Computed values

regular Ga-O bonding site near the all-amorphous interface of HfO2 on InGaZnO4, 1.4 Å into the amorphous InGaZnO4 from interface 1, total charge 0, reaction: among the atoms of Ga-O + HF, a step that breaks Ga-O, In-O, In-O, In-O, In-F, In-O, In-O, Zn-O, Zn-O, O-Hf, O-Hf and Hf-O and forms Ga-F, Ga-O, Ga-O, Ga-O, In-O, In-O, In-O, In-O, Zn-O, O-Hf, Hf-O, Hf-O and Hf-H by r2SCAN+rVV10 (remark: one path at one site in one model; may include a change elsewhere in the stack; not checked against measurements) → reaction energy, ΔE 1.15 eV
regular Ga-O bonding site near the all-amorphous interface of Al2O3 on InGaZnO4, 2.3 Å into the amorphous InGaZnO4 from interface 1, total charge 0, reaction: among the atoms of Ga-O + H2, a step that breaks Ga-O, In-O, In-O, In-O, Zn-O, Zn-O, Zn-O, O-Al and H-H and forms In-O, In-O, Zn-O, Zn-H, Zn-O, O-H and O-Al by RPBE (remark: one path at one site in one model; may include a change elsewhere in the stack; not checked against measurements) → reaction energy, ΔE 0.92 eV
intact In–O bond close to the interface between amorphous SiO2 and the amorphous InGaZnO4 beneath it (model 2), 0.4 Å into the amorphous SiO2 from interface 1, total charge 0, reaction: among the atoms of In-O + HCl, a step that breaks In-O, In-O and In-O and forms In-O, In-O, In-Cl and Zn-O by RPBE (remark: one path at one site in one model; an end point may not be fully relaxed; may include a change elsewhere in the stack; not checked against measurements) → reaction energy, ΔE -0.14 eV
O_3≡Si• defect near the SiO2/Si(001) interface (model 2), 2.6 Å into the amorphous SiO2 from interface 1, total charge 0, reaction: Si-H + NH3 → Si-NH2 + H2 by HISS (remark: one path at one site in one model; an end point may not be fully relaxed; not checked against measurements) → reaction energy, ΔE -0.23 eV
O vacancy near the amorphous Al2O3/amorphous InGaZn4O7 interface, 0.1 Å into the amorphous Al2O3 from interface 1, total charge +2, reaction: H in the O vacancy + H on a nearby anion → the vacancy + H2 by HSE06 (remark: one path at one site in one model; an end point may not be fully relaxed; the path dips below its start; not checked against measurements) → reaction energy, ΔE 0.26 eV
dangling bond on an N atom bonded to three Ga, near SiO2/polar-GaN interfaces, 1.0 Å into the GaN from interface 2, the N face, (000-1), of GaN against SiO2, total charge 0, reaction: among the atoms of N-H + H′2, a step that breaks H-H and forms N-H and Si-H by RPBE (remark: one path at one site in one model; not checked against measurements) → reaction energy, ΔE 0.23 eV
near-interface dangling-bond defect on a C atom bonded to three Si atoms, in SiO2 on the polar (0001)/(000-1) surfaces of 4H-SiC, 0.8 Å into the 4H-SiC from interface 2, the C face, (000-1), of 4H-SiC against SiO2, total charge -1, reaction: C-H + H in a bond of the channel → bare C + H2 by HSE06 (remark: one path at one site in one model; the bonds that change differ from those named; an end point may not be fully relaxed; the path dips below its end; the reactants have a lower arrangement; this method missed its lab check) → reaction energy, ΔE -2.20 eV
near-interface N-Ga3 dangling bond for Al2O3 on GaN(0001), 1.1 Å into the GaN from interface 2, the N face, (000-1), of GaN against Al2O3, total charge 0, reaction: among the atoms of N• + H2, a step that breaks N-H and forms N-H by HSE06 (remark: one path at one site in one model; the dangling bond's spin starts on another atom; not checked against measurements) → reaction energy, ΔE 0.00 eV
O vacancy near the interface of monoclinic HfO2 with its (001) face on amorphous SiO2, 2.2 Å into the amorphous SiO2 from interface 1, total charge 0, reaction: Si-Si + H2O → Si-OH + H-Si by HISS (remark: one path at one site in one model; an end point may not be fully relaxed; not checked against measurements) → reaction energy, ΔE -1.11 eV
Si4O5N2/Si(001) interface with a nearby oxygen vacancy, 4.7 Å into the amorphous Si4O5N2 from interface 1, total charge 0, reaction: among the atoms of Si-Si + H2, a step that breaks H-H and forms Si-H and Si-H by RPBE (remark: one path at one site in one model; may include a change elsewhere in the stack; not checked against measurements) → reaction energy, ΔE -2.20 eV
Si dangling bond back-bonded to three N atoms near the interface of Si3N4 on the polar faces of GaN, 5.1 Å into the amorphous Si3N4 from interface 2, the N face, (000-1), of GaN against Si3N4, total charge 0, reaction: Si• + HF → Si-F + H by HISS (remark: one path at one site in one model; the start was held apart, and is no minimum; the path dips below its start; not checked against measurements) → reaction energy, ΔE -0.38 eV
O-vacancy defect near the interface between Al2O3 and Al0.25Ga0.75N(0001), 0.8 Å into the amorphous Al2O3 from interface 1, the Ga face, (0001), of Al0.25Ga0.75N against Al2O3, total charge 0, reaction: the O vacancy + H2 → 2 H on its cations by RPBE (remark: one path at one site in one model; an end point may not be fully relaxed; the path dips below its end; the products have a lower arrangement; not checked against measurements) → reaction energy, ΔE -0.09 eV